First-principles data

| crystal | symmetry | system | theory | remark | ΔE_sub [eV] |
|---|---|---|---|---|---|
| C2CrTi | R-3m, no. 166 | Fe dopant on a Cr site (Fe_Cr), 1 in 7 | PBEsol | - | 1.0 |
| ordered Hf0.5Ti0.5SeTe | P2/m, no. 10 | Bi dopant on a Se site (Bi_Se), 1 in 8 | PBE+D3(BJ) | - | 2.2 |
| chalcopyrite AgGaSe2 | - | Zn dopant on an Ag site (Zn_Ag), 1 in 8 | MACE-MPA-0 (machine-learned potential) | - | -0.5 |
| ordered BaHf0.5Zr0.5O3 | P4/mmm, no. 123 | N dopant on an O site (N_O) (next to 2 Hf), 1 in 18 | SevenNet-l3i5 (machine-learned potential) | - | 5.3 |
| α-AuSe | - | Br dopant on a Se site (Br_Se) (site 1 of 2), 1 in 12 | LDA | doubtful: it includes the strain energy of another functional's geometry | 0.2 |
| MoSTe | - | Bi dopant on a Te site (Bi_Te) in a sheet, 1 in 12 | LDA | doubtful: it includes the strain energy of another functional's geometry | 1.2 |
| ordered CdSe0.25Te0.75 | R3m, no. 160 | Ag dopant on a Cd site (Ag_Cd) (site 3 of 4), 1 in 16 | PBEsol | - | 1.4 |
| SiGe | Cm | As substituting for Ge (site 5 of 5), 1 in 15 | PBEsol | - | 0.5 |